Simulation summary

- an isolated pair of neutral Be and Ar atoms, lowest electronic state found, positive if the Ar end is positive: scalar-relativistic r2SCAN dipole moment function μ(R) at R = 0.7 Å 0.83 D, dipole moment function μ(R) at R = 0.8 Å 5.13 D, dipole moment function μ(R) at R = 0.9 Å 5.41 D, dipole moment function μ(R) at R = 1 Å 5.56 D, dipole moment function μ(R) at R = 1.1 Å 5.71 D, dipole moment function μ(R) at R = 1.2 Å 5.84 D
- Me2S2 adsorbed on α-cristobalite SiO2(101) with 4.9 single silanols per nm², adsorbed as the whole molecule, 0.61 per square nanometre: r2SCAN+rVV10 shortest hydrogen bond donated by surface O-H groups, H···S distance 2.24 Å, largest Δr(S–S) upon adsorption 0.016 Å
- clean Rh(111) surface, C atom (bonded to H, 2 C and Mg; one of 5 alike) of intact adsorbed MgCp2, at a coverage of 1.01/nm²: r2SCAN ΔSCF on r2SCAN+rVV10 geometries (remark: not checked against measurements; partly dissociated, with a bond stretched by over 18%; at best metastable, as a reacted form is lower; a charge-transfer final state, so the main line may lie higher) core-level C 1s binding-energy shift (relative to C bonded to H, 2 C and Mg in gaseous MgCp2, after adding the adsorbate-free surface's work function) -0.47 eV, final-state (screening) part of the C 1s shift (relative to C bonded to H, 2 C and Mg in gaseous MgCp2, after adding the adsorbate-free surface's work function) -2.16 eV
- gaseous TiEt, name: ethyltitanium: ωB97M-V//ωB97X-D3(BJ) (remark: the doublet is spin-contaminated, so the true gap may differ much) electronic spin-state splitting E_doublet − E_quartet 0.18 eV
- aqueous species Ta(C4H3O6)(OH)3⁻, distorted octahedral, singlet, ligand bound by 1 alcohol O and 2 carboxyl O, protonated at alcohol O; ligand, in any protonation state: L-tartrate: ωB97M-V/SMD//B3LYP-D4 with no outer waters IAO net charge q(Ta) 1.99 e, intrinsic atomic orbital charge on the L-tartrate ligand -1.85 e, mean IAO partial charge on the OH ligands -0.38 e, highest IAO charge on any H atom 0.421 e
- MgO (space group Fm-3m), interstitial N, with the pure elements as reservoirs: r2SCAN with HSE06 band edges (remark: a lower state may be missing; not checked against measurements) formation energy with the Fermi level at midgap 6.45 eV, equilibrium charge state for a mid-gap Fermi level 0.00 e
- the gas-phase dissociative electron attachment e⁻ + GaMe2(GeH3) → GaMe2 + GeH3⁻: B2GP-PLYP-D3(BJ)//ωB97X-D3(BJ) (remark: not checked against measurements) reaction threshold energy from thermochemistry at 0 K 1.42 eV
- amorphous In-Ga-Zn oxide (In:Ga:Zn = 4:1:1), In atom (neighbours O at 2.13, 2.17, 2.21, 2.22, 2.23 and 2.25 Å; nearest metal Zn at 3.07 Å; 2.38 Å from the defect) at interstitial H (charge +1; as a hydroxyl; nearest metals In at 2.4 Å, In at 2.6 Å, In at 2.7 Å, Zn at 2.7 Å and In at 3.1 Å): r²SCAN (remark: such values missed their lab check, which had only other elements; a learned potential made the glass) ¹¹⁵In NQCC (C_Q) 192 MHz, quadrupole asymmetry parameter η 0.65
- amorphous In-Ga-Zn-O (In:Ga:Zn = 2:2:1), In atom (bonded to 6 O; 3.63 Å from the defect) at interstitial H (charge -1; as a hydroxyl; nearest metals Ga at 2.7 Å, In at 2.7 Å, In at 2.8 Å, In at 2.9 Å and In at 3.1 Å): r²SCAN (remark: not checked against measurements; a learned potential made the glass; metals trap two of the electrons, and in HSE06 such forms are almost never as stable as charge +1; without the cell's charged background, about 0.2 eV higher per unit of positive charge; with the core hole its sign may differ) initial-state In 1s core-level shift (CLS) from the mean In binding energy in the defect-free film 0.15 eV, initial-state In 1s core-level binding energy shift relative to the same atom in the defect-free structure 0.11 eV
- single copper atom on free-standing graphene with a C monovacancy under a 4% biaxial tensile strain: rev-vdW-DF2 on r2SCAN+rVV10 geometries (remark: the same calculation in r2SCAN+rVV10 missed its lab check) binding energy at the most stable site, relative to the free atom (positive = bound) 4.67 eV, ETS − E_free atom for penetration through the sheet -4.09 eV, relative energy of the deepest site (zero: adatom on pristine sheet) -4.14 eV, ETS for penetration vs. adatom on the pristine sheet -3.57 eV
- O-vacancy defect near the interface of an amorphous Al2O3 film on amorphous In3GaZn2O8, a-In3GaZn2O8 side, 2.3 Å from interface 1, local coordination 2 Ga + 1 Zn: HSE (remark: one site in one model) total spin magnetic moment (q = 0) 0.00 μ_B, shortest Ga-Zn distance across the vacancy in charge state 0 2.50 Å
- Ta(C2H5)F4* + H* -> TaF4* + C2H6* step on the Al-terminated Al3Ta(110) slab: harmonic transition-state theory on r2SCAN+rVV10//rev-vdW-DF2 (remark: the same calculation in rev-vdW-DF2 missed its lab check on barriers; a lower minimum lies just before the saddle) log10 of the forward rate constant in s⁻¹ at 200 °C, per site at unit coverages 8.0, log10 of the forward rate constant in s⁻¹ at 300 °C, per site at unit coverages 8.9, log10 of the forward rate constant in s⁻¹ at 400 °C, per site at unit coverages 9.6
- cubic scandia (space group #206), O monovacancy neighboring an O monovacancy, energetically preferred configuration in each charge state: DD-r2SCAN (remark: the supercell may bias an open shell's anisotropy; not checked against measurements) minimum dE_f/dε over defect orientations for biaxial tensile strain in the (001) plane, q = -1, EF at the VBM -35 meV/%, largest (most positive) strain derivative of the formation energy among defect orientations, (001) biaxial tension, charge state -1, Fermi level at the valence band maximum 0 meV/%, lowest slope of formation energy vs. tensile strain among defect orientations, uniaxial stress along [110], charge -1, Fermi level at the valence band maximum -37 meV/%, max. dE_f/dε over orientations (uniaxial stress ∥ [110], tensile ε > 0, q = -1, EF = E_VBM) 18 meV/%
- SiH3(NMe2) adsorbed on bare Ru(0001), coverage 0.99 per nm², reacted: split into SiC2H6N (on Ru) and 3 × H (on Ru), 3 Si-H bonds opened: r2SCAN+rVV10 (remark: this method missed its lab check) adsorption energy of the reacted state relative to the gas-phase molecule (negative if exothermic) -4.33 eV
- N adlayer on the Si-terminated t-WSi2(112) surface, A = 1.24 nm²: r2SCAN+rVV10//rev-vdW-DF2 (remark: not checked against measurements; the surface itself rearranges) average formation energy per adsorbate at a coverage of 4.8 nm⁻², relative to gas-phase N2 -1.04 eV, average formation energy per adsorbate at a coverage of 7.2 nm⁻², relative to gas-phase N2 -0.98 eV, average formation energy per adsorbate at a coverage of 9.6 nm⁻², relative to gas-phase N2 -0.91 eV
- CH3C(CH2)CH2 adsorbed on Al-terminated RuAl(100) precovered with 1.9 tmm per nm², 1.07 nm² cell, tmm: trimethylenemethane: rev-vdW-DF2 closest C(ads)–Al(surf) contact 2.19 Å, maximum C–C bond distance in the adsorbate 1.50 Å
- an intermediate of the gas-phase ligand exchange AlH(CH3)2 + AlI3 → Al(CH3)2I + AlHI2, singlet, with both the old and the new bonds: PBE0-D3(BJ)//ωB97X-D3(BJ) (remark: not checked against measurements) H_rel (298 K, separated reactants as zero) -146.4 kJ/mol
- rupture of the silicon–silicon bond in a Si(SiH3)F2-SiH3 cluster representing silicon by HF together with H3O⁺ in aqueous medium, associative mechanism, 3 additional explicit waters, preformed etchant complex at 1 mol/L: B3LYP-D4/C-PCM (remark: this method missed its lab check) free energy rise between the two structures that determine the ωB97M-V barrier (25 °C) 132.3 kJ/mol
- (010) YF3 surface, reaction Y(py)* + 3 F* → Y vacancy + YF3(py)(g) (py = pyridine) at a top Y atom (originally bonded to 8 F), cell area 1.66 nm²: r2SCAN+rVV10 (remark: not checked against measurements) etch product desorption energy 6.24 eV
- bare silicon (001) surface with a 2×1 reconstruction, band of the Si-H stretch of SiH bonded to three Si (one mode per cell) at the reacting site after the step GeH4(g) → GeH3* + H* (at the two atoms of one dimer (bare Si and bare Si)), simulation cell of 2.4 nm²: r2SCAN+rVV10 (remark: the product may have lower forms) harmonic vibrational wavenumber ν̃ 2161 cm-1, anharmonic vibrational frequency in the Morse approximation 2080 cm-1, ω_harm (D in place of H) 1554 cm-1
- wurtzite zinc(II) oxide (space group #186), N interstitial, total magnetic moment 0 μB for q = +3 and 1 μB for q = +2: DD-r2SCAN (remark: the same atoms are lower as another defect; one charge is never the lowest (negative U)) generalised configuration coordinate offset ΔQ between the +3 and +2 charge states 4.70 amu^½ Å, largest single-atom relaxation between charge states +3 and +2 0.30 Å
- the aqueous cleavage of the In-O bond of In(OH)2(H2O)-OSi(OH)3 (a cluster model of a silicate of In) by HF, 3 further explicit waters, etchant at 1 mol/L, a path on which the metal first binds the new group: r2SCAN-D4/SMD//B3LYP-D4 (remark: this method missed its lab check; includes the metal's uptake of water; the metal may hold too few waters; forms with a further bridge, which can be much lower, were left out) G(product complex) − G(separated reactants) at 25 °C -44.9 kJ/mol
- the gas-phase dissociation VOBr⁺ → VO + Br⁺: ωB97M-V//ωB97X-D3(BJ) (remark: not checked against measurements) energy change on dissociation at 0 K 6.70 eV
- the gas-phase ion-pair formation e⁻ + ZnMe(OSiH3) → Zn(OSiH3)⁻ + CH3⁺ + e⁻: B2GP-PLYP-D3(BJ)//ωB97X-D3(BJ) (remark: not checked against measurements) reaction threshold energy from thermochemistry at 0 K 10.95 eV